DFT results

Compound; Symmetry; System; Theory; Result
Ti₂CuAg₃; P6̄m2; +1.5% biaxial strain in the (11-20) plane, other dimensions held; PBEsol; lowest optical phonon at the zone centre (negative if imaginary) 36.60 cm⁻¹
AuCu2Sn; P3m1; -; PBEsol; lowest optical phonon at the zone centre (negative if imaginary) 40.52 cm⁻¹
Hf₂TaMo₃; P4mm; -; PBEsol; "lowest optical phonon at the zone centre (negative if imaginary) 45.54 cm⁻¹; resistivity from phonons at 300 K (in the basal plane) 16.99 μΩ cm; resistivity from phonons at 300 K (along c) 48.98 μΩ cm; electron-phonon coupling constant λ 0.698; electrons' mean free path at 300 K 4.660 nm"
Mo2SSe2Te; P3m1; on the lattice of Sn2SSe2Te; rVV10; lowest optical phonon at the zone centre (negative if imaginary) 15.22 cm⁻¹